Simulation summary

r2SCAN ΔSCF on r2SCAN+rVV10 geometries gives a C atom (bonded to 2 F and C; one of 2 alike) of intact adsorbed hexafluorobutadiene on bare TiO₂ anatase (101) surface (surface concentration Γ = 0.86 nm⁻²) (remark: not checked against measurements; at best metastable, as a reacted form is lower; less sure, as electrons probably drifted into a level that the hole pulls down) a C 1s BE shift (reference: C attached to C and 2 F in C₄F₆ vapor) of -0.24 eV and a C 1s BE shift due to final-state effects (ref. C bound to 2 F and C in C₄F₆ vapour) of -1.08 eV.
r2SCAN ΔSCF on r2SCAN+rVV10 geometries predicts that a C atom (in CF; bonded to F, and to 3 Co of the surface) of reacted CF2 (split into CF (on Co) and F (on Co)) on Co(0001) (clean surface) (surface concentration Γ = 1.19 nm⁻²) (remark: not checked against measurements; other products may be lower) has a C 1s BE shift from C with 2 bonded F neighbors in CF₂ vapor (WF of the adsorbate-free surface added) of -8.41 eV, a C 1s binding-energy shift excluding final-state relaxation, with the pre-adsorption surface work function added (reference: C bonded to 2 F in gas-phase CF₂) of -1.86 eV and a final-state (FS) term of the C 1s CLS (ref. C bound to 2 F in CF₂ gas, adsorbate-free surface WF added) of -6.55 eV.
r2SCAN ΔSCF on r2SCAN+rVV10 geometries predicts that a C atom (in C4H10AlO; bonded to H, O and 2 C) of the adsorbed product of the step O-H* + AlMe2(OiPr) → O-AlMe(OiPr)* + CH4 on hydroxylated m-HfO₂(1̄11) with 2.3 terminal OH, 2.3 bridging OH and 2.3 H₂O per nm² (surface concentration Γ = 0.76 nm⁻²) (remark: not checked against measurements; the product may have lower forms) has a C 1s XPS chemical shift vs. C bonded to H, O and 2 C in gaseous dimethylaluminium isopropoxide of -0.47 eV, an initial-state part of the C 1s shift (relative to C bonded to H, O and 2 C in gaseous AlMe2(OiPr)) of 0.74 eV and a screening contribution to the C 1s CLS vs. C bonded to H, O and 2 C in gas-phase Me2AlOiPr of -1.21 eV.
r2SCAN ΔSCF on r2SCAN+rVV10 geometries gives a C atom (in C5H7O2; bonded to H and 2 C) of reacted acetylacetone (enol) (split into C5H7O2 (on Zr) and H (on O)) on hydroxylated monoclinic ZrO2(001), with 7.5 bridging OH per nm² (coverage 0.93 per nm²) (remark: not checked against measurements; other products may be lower) a C 1s core-level shift with respect to the C bound to H and 2 C atoms in gaseous Hacac of -1.19 eV, an initial-state part of the C 1s shift (relative to C bonded to H and 2 C in gaseous Hacac) of 0.02 eV and a final-state (screening) part of the C 1s shift (relative to C bonded to H and 2 C in gaseous Hacac) of -1.21 eV.
RPBE ΔSCF on r2SCAN+rVV10 geometries gives a C atom (bonded to 4 C) of intact adsorbed dicobalt hexacarbonyl tert-butylacetylene on Cu(111) (clean surface) (surface concentration Γ = 0.67 nm⁻²) (remark: not checked against measurements; partly dissociated, with a bond stretched by over 18%) a core-level C 1s binding-energy shift (relative to C bonded to 4 C in gaseous CCTBA, after adding the adsorbate-free surface's work function) of -1.81 eV.
r2SCAN ΔSCF on r2SCAN+rVV10 geometries predicts that a C atom (bonded to 2 H, N and C; C-N 1.50 Å, C-C 1.52 Å) of intact adsorbed Hf(NEtMe)4 on pristine (0001) facet of β-phase Si₃N₄ (surface concentration Γ = 0.67 nm⁻²) (remark: not checked against measurements; the surface is metastable, as it has a lower form; partly dissociated, with a bond stretched by over 18%) has a C 1s chemical shift referenced to the carbon atom bonded to 2 H, N and C in the free tetrakis(ethylmethylamido)hafnium molecule of -0.20 eV, an initial-state C 1s CLS referenced to C bonded to 2 H, N and C in Hf(NEtMe)4 vapor of 0.95 eV and a screening contribution to the C 1s binding-energy shift relative to gas-phase tetrakis(ethylmethylamido)hafnium (C bonded to 2 H, N and C) of -1.15 eV.
PBEsol ΔSCF on HSE06 geometries gives a C atom (bonded to 2 H at 1.09 to 1.10 Å and 2 Si at 1.91 to 1.97 Å; bonded to the added H; 1.3 Å into the amorphous SiO2 from the interface at the Si face (0001) of 4H-SiC) at interstitial H (charge -1; 1.5 Å into the amorphous SiO2 from the interface at the Si face (0001) of 4H-SiC) in a stack of nitrided 4H-SiC/SiO₂ stack with (0001) and (000-1) interfaces (remark: atoms' shifts narrowly missed their lab check; one small model of the interface; includes a wider rearrangement of the stack; atoms move off their sites) a ΔEB(C 1s) relative to the same atom in the defect-free system of -0.63 eV, an initial-state term of ΔEB(C 1s) relative to the same atom in the defect-free model of -1.42 eV and a final-state (screening) contribution to the C 1s binding energy shift relative to the same atom in the defect-free structure of 0.79 eV.
PBEsol ΔSCF on r2SCAN+rVV10 geometries gives a C atom (bonded to H, O and C, and to 2 W of the surface) of intact adsorbed benzaldehyde on bare W(110) (coverage 0.88 per nm²) (remark: not checked against measurements) a core-level C 1s binding-energy shift (relative to C bonded to H, O and C in gaseous benzaldehyde, after adding the adsorbate-free surface's work function) of -2.14 eV.